Relaxed structures from a DFT study of interstitial Li at the As core of the 90° Shockley partial in BAs (F-43m)

They can include metastable forms and reference structures, such as a clean host or a free molecule. Learned potentials proposed many of the starting structures, and made any amorphous part.

The defect in the dipole's cell (As288B288Li, charge +1), relaxed in r2SCAN:
577
Lattice="16.5858 -16.6472 0.0114 18.557 16.6472 -0.0169 0 0 13.5337" pbc="T T T"
As 17.338 -14.203 0.02
B 19.249 -13.494 0.021
As 13.293 -11.437 0.015
As 19.159 -11.423 0.015
B 15.246 -10.735 0.017
B 21.075 -10.704 0.01
As 9.282 -8.675 0.016
As 15.207 -8.653 0.013
As 21.043 -8.651 0.008
B 17.165 -7.965 0.012
As 17.18 -5.89 0.012
As 22.986 -5.919 0.003
B 24.932 -5.264 0.019
B 7.257 -5.17 0.009
B 13.265 -5.175 0.007
B 19.144 -5.204 0.008
As 24.959 -3.215 0.029
As 7.191 -3.078 0.002
As 13.342 -3.088 0.008
As 19.221 -3.13 0.008
B 21.193 -2.451 -0.001
B 3.217 -2.429 0.023
B 15.356 -2.415 0.009
As 15.571 -0.341 0.022
B 0.993 0.356 0.03
B 17.556 0.352 0.003
As 17.788 2.424 0.008
As 30.007 2.38 0.011
As 6.494 2.487 0.005
As 12.063 2.552 0.023
B 25.799 3.027 -0.006
B 19.777 3.119 0.004
B 31.949 3.134 0.008
B 13.999 3.177 0.008
As 25.843 5.144 0.009
As 14.075 5.227 0.008
As 19.885 5.195 0.005
B 27.839 5.847 0.002
B 16.018 5.903 0.005
B 21.867 5.877 0.007
As 10.252 7.975 -0.008
As 16.052 7.963 0.005
As 21.903 7.963 0.005
B 12.19 8.635 0.014
B 17.992 8.66 0.002
B 23.872 8.656 0.009
As 12.182 10.674 0.03
As 17.977 10.73 0
As 23.859 10.753 0.002
B 14.104 11.371 -0.004
B 19.914 11.432 0
As 19.84 13.508 0
B 15.943 14.179 -0.007
B 26.902 -2.587 0.104
As 2.994 -0.339 0.063
B 6.745 0.393 0.076
B 11.605 0.569 0.296
As 27.187 -0.593 0.388
B 9.952 0.563 0.991
As 29.514 -0.568 1.53
As 9.328 2.539 1.525
B 10.282 -5.124 1.648
As 10.305 -3.006 1.589
B 7.366 5.965 1.642
As 14.43 -14.211 1.702
B 16.351 -13.496 1.711
As 16.246 -11.424 1.706
As 22.044 -11.399 1.692
B 12.265 -10.778 1.706
B 18.181 -10.729 1.706
As 12.24 -8.666 1.699
As 18.141 -8.658 1.702
As 23.933 -8.652 1.678
B 8.29 -7.962 1.708
B 14.216 -7.967 1.706
B 20.082 -7.964 1.7
B 25.876 -8.007 1.695
As 25.872 -5.979 1.705
As 14.231 -5.873 1.706
As 20.094 -5.9 1.7
As 8.291 -5.836 1.696
B 16.214 -5.194 1.704
B 22.044 -5.223 1.696
As 22.104 -3.157 1.697
As 4.245 -3.103 1.717
As 16.293 -3.114 1.707
B 29.703 -2.59 1.7
B 24.057 -2.5 1.714
B 6.201 -2.365 1.729
B 12.387 -2.354 1.682
B 18.283 -2.428 1.699
As 18.475 -0.354 1.69
As 24.215 -0.416 1.683
B 20.476 0.342 1.665
B 14.694 0.365 1.725
B 33.243 0.35 1.681
As 26.673 2.345 1.745
As 14.897 2.44 1.702
As 20.736 2.412 1.688
As 3.646 2.454 1.706
B 28.9 3 1.701
B 16.86 3.126 1.701
B 22.771 3.079 1.689
B 5.522 3.194 1.687
B 11.178 3.305 1.684
As 28.831 5.131 1.697
As 16.962 5.198 1.697
As 22.852 5.17 1.695
As 11.204 5.307 1.692
B 24.854 5.837 1.714
B 13.141 5.934 1.698
B 18.923 5.892 1.696
As 13.159 7.97 1.704
As 18.963 7.968 1.695
As 24.876 7.958 1.701
B 15.089 8.655 1.697
B 20.922 8.663 1.695
As 15.074 10.709 1.696
As 20.91 10.746 1.694
B 16.994 11.417 1.692
B 22.864 11.457 1.695
As 16.924 13.484 1.685
B 18.834 14.199 1.69
As 18.628 16.291 1.696
B 27.803 -5.323 1.753
As 27.796 -3.296 1.796
As 12.728 -0.283 1.767
B 3.968 0.376 1.767
As 6.036 -0.267 1.867
B 26.167 0.27 1.929
As 9.847 -0.238 3.027
Li 28.155 0.966 3.107
B 8.352 3.276 3.247
B 9.406 -2.299 3.29
As 32.312 -0.387 3.346
B 23.289 0.307 3.345
B 30.304 0.31 3.332
As 8.332 5.297 3.312
As 17.342 -14.203 3.404
B 19.25 -13.49 3.406
As 13.298 -11.431 3.397
As 19.157 -11.425 3.398
B 15.252 -10.735 3.398
B 21.076 -10.722 3.391
As 9.28 -8.678 3.398
As 15.21 -8.655 3.395
As 21.039 -8.668 3.39
B 11.252 -7.952 3.386
B 17.167 -7.967 3.394
B 22.97 -7.987 3.376
As 17.182 -5.892 3.393
As 22.968 -5.95 3.386
As 11.258 -5.832 3.369
B 24.909 -5.328 3.391
B 13.254 -5.159 3.398
B 19.143 -5.204 3.391
B 7.309 -5.109 3.397
As 24.915 -3.314 3.397
As 30.647 -3.214 3.408
As 13.309 -3.063 3.406
As 19.218 -3.133 3.389
As 7.298 -2.973 3.392
B 3.2 -2.433 3.4
B 15.34 -2.408 3.404
B 21.181 -2.448 3.386
As 21.335 -0.372 3.371
As 2.977 -0.341 3.415
As 15.551 -0.334 3.439
B 1.001 0.358 3.391
B 11.79 0.395 3.442
B 17.561 0.353 3.408
As 17.794 2.425 3.392
As 23.696 2.366 3.416
As 30.041 2.434 3.39
As 12.026 2.481 3.371
As 6.472 2.556 3.393
B 13.975 3.142 3.391
B 19.785 3.117 3.385
B 31.99 3.141 3.378
As 25.837 5.139 3.434
As 14.062 5.207 3.388
As 19.89 5.196 3.385
B 27.838 5.841 3.398
B 16.01 5.89 3.388
B 21.874 5.881 3.386
B 10.251 5.967 3.376
As 10.252 7.99 3.387
As 16.046 7.954 3.387
As 21.912 7.973 3.385
B 12.195 8.635 3.4
B 17.988 8.654 3.387
B 23.888 8.675 3.389
As 12.189 10.667 3.42
As 17.973 10.725 3.384
As 23.886 10.786 3.383
B 14.103 11.379 3.395
B 19.909 11.427 3.384
As 19.832 13.501 3.38
B 15.945 14.175 3.377
B 26.816 -2.62 3.505
B 25.786 3.02 3.476
B 6.926 0.561 3.693
As 26.449 -0.641 3.837
B 8.57 0.555 4.401
As 24.175 -0.572 4.942
As 9.19 2.52 4.926
As 10.292 -3.006 5.04
B 7.373 5.952 5.03
As 14.416 -14.214 5.098
B 16.344 -13.503 5.097
As 16.241 -11.429 5.093
As 22.041 -11.39 5.091
B 12.288 -10.745 5.09
B 18.177 -10.734 5.09
As 18.136 -8.664 5.088
As 23.937 -8.655 5.065
As 12.255 -8.65 5.079
B 8.288 -7.966 5.091
B 14.225 -7.958 5.086
B 20.076 -7.974 5.082
B 25.874 -7.991 5.088
As 25.872 -5.961 5.097
As 14.239 -5.871 5.083
As 20.084 -5.915 5.083
As 8.29 -5.843 5.085
B 27.809 -5.313 5.123
B 16.22 -5.194 5.085
B 22.028 -5.248 5.077
B 10.276 -5.125 5.066
As 22.07 -3.2 5.079
As 4.225 -3.122 5.084
As 16.303 -3.117 5.086
B 24.011 -2.587 5.076
B 29.663 -2.518 5.084
B 6.16 -2.369 5.082
B 18.29 -2.426 5.083
B 12.339 -2.348 5.12
As 18.487 -0.352 5.092
As 29.499 -0.425 5.066
B 20.465 0.348 5.072
B 33.236 0.349 5.054
B 3.848 0.371 5.12
B 14.577 0.371 5.145
As 14.883 2.439 5.09
As 20.722 2.419 5.083
As 3.642 2.46 5.088
B 16.856 3.122 5.082
B 22.738 3.102 5.086
B 28.966 3.098 5.105
B 5.526 3.213 5.09
B 11.128 3.175 5.058
As 11.176 5.234 5.063
As 16.96 5.196 5.08
As 22.842 5.185 5.084
As 28.882 5.185 5.085
B 13.12 5.899 5.08
B 18.924 5.888 5.078
B 24.84 5.862 5.101
As 13.147 7.948 5.088
As 18.963 7.963 5.077
As 24.87 7.969 5.086
B 15.084 8.636 5.079
B 20.921 8.656 5.078
As 15.075 10.69 5.078
As 20.905 10.739 5.074
B 16.993 11.414 5.075
B 22.856 11.443 5.074
As 16.928 13.487 5.073
B 18.841 14.199 5.072
As 18.642 16.291 5.062
As 27.797 -3.283 5.16
As 5.801 -0.287 5.173
As 12.497 -0.259 5.241
As 26.981 2.36 5.172
B 27.519 0.293 5.324
As 8.677 -0.268 6.405
B 9.137 -2.329 6.664
As 21.415 -0.382 6.73
B 23.469 0.309 6.71
B 30.419 0.311 6.725
As 23.742 2.375 6.745
B 8.349 3.255 6.66
As 8.324 5.281 6.716
As 17.339 -14.203 6.792
B 19.249 -13.495 6.791
As 13.293 -11.437 6.785
As 19.159 -11.423 6.783
B 15.245 -10.735 6.785
B 21.075 -10.704 6.778
As 9.282 -8.674 6.784
As 15.207 -8.654 6.781
As 21.043 -8.651 6.775
B 11.258 -7.962 6.769
B 17.165 -7.966 6.78
B 22.98 -7.967 6.76
As 11.272 -5.854 6.75
As 17.18 -5.89 6.779
As 22.986 -5.919 6.77
B 24.932 -5.263 6.786
B 7.257 -5.169 6.776
B 13.265 -5.175 6.775
B 19.143 -5.204 6.776
As 24.961 -3.213 6.798
As 30.645 -3.228 6.765
As 7.191 -3.078 6.769
As 13.342 -3.088 6.776
As 19.22 -3.131 6.776
B 21.191 -2.452 6.769
B 3.217 -2.429 6.79
B 15.356 -2.415 6.776
As 32.363 -0.376 6.75
As 2.994 -0.339 6.832
As 15.571 -0.341 6.79
B 0.993 0.356 6.801
B 6.745 0.393 6.844
B 17.555 0.352 6.772
As 17.788 2.424 6.776
As 30.005 2.381 6.79
As 6.495 2.487 6.772
As 12.063 2.552 6.79
B 25.808 3.022 6.812
B 19.776 3.12 6.773
B 31.947 3.133 6.779
B 13.999 3.177 6.775
As 25.846 5.14 6.782
As 14.075 5.227 6.775
As 19.885 5.195 6.773
B 27.839 5.85 6.774
B 10.25 5.944 6.752
B 16.018 5.903 6.772
B 21.867 5.878 6.776
As 10.252 7.974 6.76
As 16.052 7.963 6.773
As 21.903 7.964 6.773
B 12.191 8.634 6.781
B 17.992 8.659 6.769
B 23.872 8.657 6.777
As 12.183 10.672 6.799
As 17.977 10.73 6.768
As 23.859 10.753 6.77
B 14.104 11.371 6.763
B 19.914 11.432 6.768
As 19.84 13.508 6.768
B 15.944 14.178 6.76
B 26.905 -2.587 6.873
B 11.605 0.569 7.063
As 27.217 -0.594 7.18
B 9.952 0.563 7.758
As 29.495 -0.557 8.317
As 9.328 2.539 8.292
As 23.933 -8.652 8.445
B 10.282 -5.124 8.415
As 10.305 -3.006 8.356
B 12.387 -2.354 8.449
B 20.477 0.343 8.437
B 7.366 5.966 8.409
As 14.415 -14.212 8.479
B 16.341 -13.498 8.481
As 16.243 -11.427 8.475
As 22.044 -11.398 8.459
B 12.26 -10.78 8.475
B 18.178 -10.73 8.473
As 12.239 -8.668 8.466
As 18.14 -8.659 8.47
B 8.29 -7.961 8.476
B 14.215 -7.968 8.473
B 20.082 -7.963 8.467
B 25.876 -8.006 8.462
As 25.873 -5.978 8.472
As 14.231 -5.874 8.473
As 20.095 -5.9 8.467
As 8.291 -5.836 8.463
B 27.804 -5.323 8.52
B 16.214 -5.194 8.472
B 22.045 -5.221 8.463
As 22.109 -3.155 8.465
As 4.245 -3.103 8.484
As 16.293 -3.114 8.475
B 29.702 -2.583 8.464
B 24.061 -2.493 8.481
B 6.201 -2.365 8.496
B 18.282 -2.428 8.467
As 18.476 -0.354 8.458
As 24.232 -0.41 8.45
As 12.728 -0.283 8.534
B 33.235 0.349 8.453
B 3.968 0.376 8.535
B 14.694 0.365 8.492
As 26.736 2.315 8.541
As 14.897 2.44 8.469
As 20.737 2.412 8.456
As 3.646 2.454 8.474
B 28.872 2.988 8.473
B 16.859 3.126 8.468
B 22.773 3.079 8.46
B 5.522 3.194 8.454
B 11.178 3.305 8.451
As 28.83 5.124 8.463
As 16.962 5.198 8.464
As 22.854 5.17 8.463
As 11.204 5.308 8.459
B 24.855 5.837 8.483
B 13.141 5.934 8.465
B 18.923 5.892 8.463
As 13.159 7.97 8.472
As 18.963 7.968 8.462
As 24.876 7.958 8.468
B 15.089 8.656 8.464
B 20.921 8.664 8.462
As 15.073 10.71 8.464
As 20.909 10.747 8.461
B 16.993 11.418 8.459
B 22.863 11.457 8.462
As 16.921 13.485 8.454
B 18.831 14.2 8.457
As 18.621 16.291 8.465
As 27.799 -3.296 8.565
As 6.036 -0.267 8.634
B 26.189 0.287 8.698
As 9.847 -0.238 9.794
B 8.352 3.276 10.014
B 22.971 -7.983 10.143
As 11.258 -5.833 10.135
B 9.406 -2.299 10.056
As 21.346 -0.371 10.138
As 32.283 -0.384 10.111
B 23.299 0.306 10.112
B 30.239 0.314 10.086
As 29.97 2.387 10.144
As 12.026 2.481 10.138
B 31.93 3.121 10.145
As 8.332 5.298 10.079
B 10.251 5.968 10.143
As 23.886 10.787 10.15
As 19.83 13.502 10.147
B 15.94 14.18 10.144
As 17.339 -14.203 10.171
B 19.248 -13.49 10.173
As 13.286 -11.446 10.164
As 19.157 -11.425 10.165
B 15.241 -10.742 10.164
B 21.076 -10.721 10.158
As 9.28 -8.679 10.165
As 15.206 -8.66 10.162
As 21.04 -8.666 10.156
B 11.251 -7.952 10.153
B 17.165 -7.969 10.161
As 17.181 -5.893 10.16
As 22.972 -5.944 10.153
B 24.914 -5.319 10.157
B 13.254 -5.159 10.165
B 19.143 -5.204 10.158
B 7.309 -5.109 10.164
As 24.927 -3.301 10.163
As 30.642 -3.21 10.175
As 13.309 -3.063 10.173
As 19.22 -3.132 10.156
As 7.298 -2.973 10.159
B 3.199 -2.433 10.167
B 15.34 -2.408 10.171
B 21.184 -2.447 10.152
As 2.975 -0.341 10.182
As 15.552 -0.335 10.206
B 0.998 0.358 10.158
B 11.79 0.395 10.209
B 17.561 0.353 10.176
As 17.793 2.425 10.158
As 23.708 2.365 10.178
As 6.472 2.556 10.16
B 25.807 3.012 10.237
B 13.974 3.142 10.158
B 19.784 3.117 10.151
As 25.841 5.132 10.198
As 14.062 5.207 10.155
As 19.89 5.196 10.152
B 27.839 5.841 10.162
B 16.01 5.89 10.155
B 21.874 5.881 10.152
As 10.252 7.991 10.154
As 16.046 7.954 10.154
As 21.912 7.973 10.151
B 12.194 8.636 10.167
B 17.987 8.655 10.154
B 23.888 8.675 10.155
As 12.189 10.668 10.187
As 17.972 10.726 10.151
B 14.101 11.382 10.163
B 19.908 11.427 10.151
B 26.824 -2.595 10.27
B 6.926 0.561 10.46
As 26.513 -0.593 10.568
B 8.57 0.555 11.168
As 24.222 -0.567 11.695
As 9.19 2.52 11.693
As 12.254 -8.652 11.845
As 23.937 -8.654 11.831
B 20.076 -7.973 11.849
As 14.239 -5.872 11.85
As 20.086 -5.913 11.849
B 22.031 -5.243 11.843
B 10.275 -5.125 11.833
As 22.078 -3.194 11.844
As 10.292 -3.006 11.807
B 24.02 -2.579 11.839
B 6.159 -2.369 11.848
B 18.291 -2.426 11.849
As 29.479 -0.412 11.822
B 20.469 0.348 11.837
B 33.227 0.348 11.813
As 20.723 2.418 11.847
B 16.855 3.122 11.848
B 22.739 3.101 11.844
B 11.128 3.175 11.825
As 11.176 5.234 11.829
As 16.96 5.196 11.847
As 22.843 5.184 11.848
As 28.881 5.178 11.849
B 13.12 5.899 11.847
B 18.924 5.888 11.845
B 7.373 5.953 11.796
As 18.963 7.964 11.844
B 15.084 8.637 11.846
B 20.92 8.657 11.844
As 15.074 10.692 11.844
As 20.905 10.739 11.841
B 16.992 11.416 11.842
B 22.856 11.444 11.841
As 16.925 13.488 11.837
B 18.839 14.2 11.839
As 18.636 16.292 11.826
As 14.4 -14.216 11.854
B 16.334 -13.505 11.861
As 16.238 -11.431 11.858
As 22.041 -11.39 11.857
B 12.284 -10.747 11.855
B 18.175 -10.735 11.857
As 18.136 -8.665 11.854
B 8.288 -7.966 11.857
B 14.224 -7.959 11.852
B 25.874 -7.989 11.854
As 25.873 -5.959 11.862
As 8.29 -5.843 11.852
B 27.808 -5.307 11.89
B 16.22 -5.194 11.851
As 27.797 -3.276 11.923
As 4.225 -3.122 11.851
As 16.303 -3.117 11.853
B 29.66 -2.506 11.855
B 12.338 -2.348 11.887
As 18.489 -0.352 11.858
As 5.801 -0.287 11.939
B 3.848 0.372 11.886
B 14.577 0.371 11.911
As 14.883 2.439 11.857
As 26.987 2.35 11.918
As 3.642 2.46 11.854
B 28.954 3.092 11.861
B 5.526 3.213 11.857
B 24.84 5.863 11.861
As 13.147 7.949 11.854
As 24.87 7.969 11.851
As 12.497 -0.26 12.008
B 27.525 0.311 12.083
As 8.677 -0.267 13.172
B 9.136 -2.329 13.431
B 8.349 3.255 13.426
B 11.257 -7.962 13.534
B 22.98 -7.967 13.526
As 11.272 -5.854 13.517
As 30.644 -3.227 13.528
As 21.42 -0.381 13.494
As 32.365 -0.376 13.514
B 23.474 0.305 13.464
B 30.422 0.312 13.477
As 23.736 2.374 13.504
As 8.324 5.281 13.483
B 10.25 5.945 13.518
